Crystal & Case & Functional & Remark & Result \\
\hline
3-hexyne adsorbed on amorphous HfO2 with 6.7 OH per nm² & not dissociated, surface concentration 0.84E14 cm-2 & RPBE-D3//r2SCAN+rVV10 & not checked against measurements; one small patch, and a learned potential made the glass & adsorption energy (negative if bound) -0.91 eV \\
NH3 adsorbed on chlorinated α-Al2O3(0001), with 5.1 terminal Cl and 5.1 bridging OH per nm² & not dissociated, surface concentration 0.73E14 cm-2 & RPBE-D3//r2SCAN+rVV10 & not checked against measurements; at best metastable, as a reacted form is lower in r2SCAN+rVV10 & adsorption energy (negative if bound) -0.88 eV \\
N$_2$H$_4$ adsorbate on non-crystalline SiO$_2$ with an areal density of 4.1 Si-CH$_3$ groups per nm² & not dissociated, surface concentration 0.69E14 cm-2 & r2SCAN+rVV10 & not checked against measurements; one small patch, and a learned potential made the glass & adsorption energy (negative if bound) -0.53 eV \\
SiMe3(NMe2) adsorbed on Si(100)-(2×1), with one OH and one H on each dimer, and every OH on the same side of the row & not dissociated, surface concentration 0.85E14 cm-2 & RPA@PBEsol//r2SCAN+rVV10 & not checked against measurements & adsorption energy (negative if bound) -0.62 eV \\
BuSH adsorbed on amorphous Si3N4 with 4.3 NH2 and 4.3 NH per nm² & not dissociated, surface concentration 0.86E14 cm-2 & rev-vdW-DF2//r2SCAN+rVV10 & not checked against measurements; one small patch, and a learned potential made the glass; the surface is metastable, as it has a lower form & adsorption energy (negative if bound) -0.71 eV \\
CH$_2$NH on Ru(10$\bar{1}$5) & - & r2SCAN+rVV10//rev-vdW-DF2 & the same calculation in rev-vdW-DF2 missed its lab check & adsorption energy (negative if bound) -2.60 eV; formation energy (against CH4(g), NH3(g) and H2(g)) 0.08 eV \\
acetic acid adsorbed on Mo(110), with half a layer of O in threefold hollows (2×1) & not dissociated, surface concentration 0.89E14 cm-2 & rev-vdW-DF2 & not checked against measurements & adsorption energy (negative if bound) -1.29 eV \\
Ir(C$_2$H$_4$)$_2$(acac)/Ir(211) & acac: acetylacetonate & optB88-vdW//rev-vdW-DF2 & the same calculation in rev-vdW-DF2 missed its lab check & adsorption energy (negative if bound) -3.10 eV; formation energy (against Ir(s), CH4(g), H2O(g) and H2(g)) 7.15 eV \\
H2O adsorbed on bare 4H-SiC(11-20) & coverage 0.93 per nm², intact & RPBE-D3//r2SCAN+rVV10 & the same calculation in r2SCAN+rVV10 missed its lab check; the search probably missed a loosely bound state; at best metastable, as a reacted form is lower in r2SCAN+rVV10 & adsorption energy (negative if bound) 2.03 eV \\
HBr on an unsupported h-BN monolayer & not dissociated, surface concentration 0.74E14 cm-2 & ωB97M-V//r2SCAN+rVV10 & not checked against measurements & adsorption energy (negative if bound) -0.18 eV \\